Simulation summary

## bare (110)-oriented molybdenum surface, surface Mo atom (bonded to 10 Mo, and to 2 C of the adsorbate; 0.1 Å above the adsorbate-free surface's top heavy atom; one of 2 alike) beside intact adsorbed hexafluoroacetylacetone (enol), coverage 0.89 per nm²
PBEsol ΔSCF on r2SCAN+rVV10 geometries results
remark: its lab check passed, but had no case like this
core-level Mo 3d5/2 binding energy (from the Fermi level, calibrated to one measured line): 227.64 eV
core-level Mo 3d5/2 binding-energy shift (relative to the substrate's own line): -0.26 eV